Computed values

| Compound | Case | Functional | Remark | Isotropic ³¹P hyperfine coupling constant [MHz] | Dipolar ³¹P hyperfine coupling T (A∥ = A_iso + 2T) [MHz] |
|---|---|---|---|---|---|
| gallium nitride | defect pair of P substituting for N and the Be interstitial (P_N–Beᵢ), charge +1, spin 1/2, about Cs symmetry, nucleus: P with 1 Be at 2.09 Å and 4 Ga at 2.24 to 2.26 Å, part of the defect, 2.09 Å from the atom with the most spin | HSE06 | this charge is never the stable one; the isotropic part lacks core polarization | 55.6 | 6.97 |